Computed values

Task: estimate the transition-state theory on ωB97M-V//r2SCAN+rVV10 result for the reaction PH2(tBu) → C4H10P* + H* (by P-H scission, with the H going to the surface's O, opening one of the surface's Si-O bonds; PH2(tBu) = (tert-butyl)phosphine) on methylated a-SiO2 slab modeling SiOCH, bearing 2.8 Si-CH3 groups and 1.4 OH groups per nm² (1.45 nm² slab cell, gas phase at 10 Pa) (remark: r2SCAN+rVV10 missed its lab check on sticking probabilities; one patch of a glass that a learned potential made; the product can fall back, so it assumes a further step that takes 1 s; the slab may have a lower form; with estimated vibrations).
Answer: log10 of the net rate per site in s⁻¹, ignoring competing reactions (150 °C) -34.2, log10 of the net rate per site in s⁻¹, ignoring competing reactions (250 °C) -30.5, log10 of the net rate per site in s⁻¹, ignoring competing reactions (350 °C) -27.9 and log10 of the net rate per site in s⁻¹, ignoring competing reactions (450 °C) -26.0